Calculated properties

transition-state theory on HSE06-D3(BJ)//r2SCAN+rVV10 with a CCSD(T) cluster correction run on α-cristobalite SiO2(101) surface with 4.9 single silanol groups/nm², reaction O-SiH2Me* + H2O → O-SiHMe(OH)* + H2 (co-reactant's ligand exchange; following O-H* + SiH3Me → O-SiH2Me* + H2; the grafted Si is bonded to one O of the surface), 1.63 nm² cell (remark: r2SCAN+rVV10 missed its lab check on barriers) finished: common logarithm of the rate coefficient in s⁻¹ for reaction from the adsorbed state at T = 300 °C = -2.9, common logarithm of the rate coefficient in s⁻¹ for reaction from the adsorbed state at T = 400 °C = -1.0